Calculated properties

At the GGA-PBEsol level, the LiBi3O4At2(110) surface (Amm2, no. 38) (d_slab = 5.9 Å) (remark: doubtful: the cell isn't fully relaxed) shows a valence band maximum below the vacuum level of 4.55 eV. At the HSE level, the Ga4AlP4Sb(010) surface (Cm, no. 8) (d_slab = 5.9 Å) shows a valence band maximum below the vacuum level of 5.69 eV. According to rev-vdW-DF2, the Ge5S2Se2Te(010) surface (Cm, no. 8) (d_slab = 7.8 Å) has a valence band maximum below the vacuum level of 4.95 eV. According to r²SCAN, the GaAlS2Se(010) surface (Cm, no. 8) (d_slab = 5.6 Å) (remark: doubtful: the cells may differ in a second way, such as a distortion that only some of them made, so their differences needn't come from the stated change) has a valence band maximum below the vacuum level of 6.55 eV. According to rMS-RPBEl, the (010) surface of Ca2CoTeO6 (P21/c) (11.2 Å film) has a valence band maximum below the vacuum level of 4.98 eV. According to HSE06+D3(BJ), a nanosheet of InGaS3 (indium gallium sulfide) (Cmc21, no. 36) (N = 2 layers) has a valence band maximum below the vacuum level of 7.43 eV. At the GGA-PBEsol level, the (100) surface of CsAg3Se2 (cesium silver selenide) (C2/m, no. 12) (d_slab = 7.6 Å) shows a valence band maximum below the vacuum level of 3.65 eV. According to r²SCAN, the Sc4GeTe4(110) surface (C2/m, no. 12) (d_slab = 11.3 Å) has a valence band maximum below the vacuum level of 4.69 eV.